## bare AlN (10-10) surface, reaction AlCl3(g) → AlCl2* + Cl* (dissociative adsorption; AlCl2 goes to the N atom and Cl to the Al atom) at two top atoms that face each other across a trough (bare Al and bare N), 1.23 nm² cell
r²SCAN+rVV10 results
TS bond length of the new Al-N bond: 1.93 Å
TS bond length of the new Cl-Al bond: 2.27 Å
TS bond length of the scissile Al-Cl bond: 3.84 Å